Calculated properties

When an O vacancy with added N near the interface of monoclinic HfO2(001) on amorphous SiO2 (2.5 Å into the monoclinic HfO2 from interface 1) is calculated with HSE06 (remark: one site in one model; a metastable level; this method missed its lab check), the +2/+1 transition energy with respect to the valence-band top of monoclinic HfO2 is 1.89 eV, the +1/0 transition energy with respect to the valence-band top of monoclinic HfO2 is 1.88 eV and the 0/-1 transition energy with respect to the valence-band top of monoclinic HfO2 is 1.43 eV.